When Cd on Ga's site next to Mn on Ga's site in wurtzite GaN [P63mc] (charge -1, spin 2, about Cs symmetry, nucleus: Mn with 4 N at 1.87 to 2.01 Å, part of the defect and with the most spin) is calculated with PBEsol on HSE06 geometries (remark: not checked against measurements), the ⁵⁵Mn quadrupole coupling constant CQ is -21.0 MHz.